monoclinic HfO2 (space group P21/c), interstitial Ag, in its lowest form at each charge by r2SCAN (remark: not checked against measurements) → relaxation volume in charge state +2 with the Fermi level at the valence band maximum 11.8 Å^3, relaxation volume in charge state +2 with the Fermi level at the conduction band minimum 13.5 Å^3
HfZrO4 (space group Pc, monoclinic), F_O-V_O pair, an ordered alloy, in its lowest form at each charge by DD-r2SCAN (remark: not checked against measurements) → relaxation volume in charge state +1 with the Fermi level at the valence band maximum -1.4 Å^3, relaxation volume in charge state +1 with the Fermi level at the conduction band minimum 0.7 Å^3, dE_f/dε_∥ ((001) biaxial strain, tension positive, charge state +1, EF = E_VBM) -4 meV/%, rate of change of formation energy with axial tensile strain, stress applied along [100] only, charge +1, electron chemical potential at the valence band maximum -18 meV/%